DFT results

Sr2Bi2O7 in #74, interstitial O (O_i)
functional: HSE06
(+2/+1) CTL above the VBM: 0.37 eV
(+2/+1) CTL below the CBM: 1.30 eV
(+1/0) CTL above the VBM: 1.09 eV
(+1/0) CTL below the CBM: 0.58 eV

beta-In2S3, Cl atom occupying a S lattice site (Cl_S), 16h site at (0, 0.01, 0.08)
functional: HSE06
remark: further charges may be stable
(+1/0) CTL above the VBM: 1.85 eV
(+1/0) CTL below the CBM: 0.02 eV

Ca5Sn2As6 in #55, Ca vacancy (V_Ca) diffusion, ion charge: 2, path: the easiest
functional: r2SCAN+rVV10 on a learned potential's paths
diffusion energy barrier: 0.45 eV

Li7TaO6 in #146, H interstitial (H_i)
functional: DD-RSH-CAM
(+1/−1) CTL above the VBM: 5.68 eV
(+1/−1) CTL below the CBM: 2.50 eV